Simulation summary

1. amorphous InGaZnO4, O atom (bonded to 1 In and 3 Zn; 2.79 Å from the defect) at an O vacancy holding one H (charge -1; as H on metal; the missing O was bonded to 1 Ga and 3 Zn; nearest metals Zn at 1.8 Å, Zn at 1.9 Å, Zn at 2.0 Å, Ga at 3.0 Å and In at 3.3 Å): HSE06 on r2SCAN geometries (remark: such values missed their lab check; a learned potential made the glass; it may ionize in a larger cell; metals trap two of the electrons, and in HSE06 such forms are almost never as stable as charge +1; the sign means little, as η is near 1) nuclear quadrupole coupling constant C_Q of ¹⁷O 1.70 MHz